Compound  Case  Theory  Remark  Thermodynamic charge-state transition energy (0/-1) measured from the valence band top of amorphous Si3N4 [eV]  E_C − E_t (0/-1, a-Si3N4) [eV]  Thermodynamic charge-state transition energy (0/-1) measured from the valence band top of amorphous SiO2 [eV]  E_C − E_t (0/-1, a-SiO2) [eV]  Thermodynamic charge-state transition energy (-1/-3) measured from the valence band top of amorphous Si3N4 [eV]  E_C − E_t (-1/-3, a-Si3N4) [eV]
N interstitial defect near the interface between SiO2 and the underlying Si3N4  amorphous SiO2 layer, 1.7 Å away from interface 1, bonded to 3 silicon atom(s) when the charge is +1 and 2 when it is -3  hybrid DFT (HSE06)  one site in one model; includes a wider rearrangement of the stack; the defect moves or rebonds away from this site; not converged with the cell's size; its depth differs with its charge; this method missed its lab check  1.01  3.43  3.42  4.05  1.81  2.63